LiCaSi2 (Pnma, no. 62) by r2SCAN -> permittivity at 633 nm (ε1) 7.9, permittivity at 633 nm (ε2) 7.3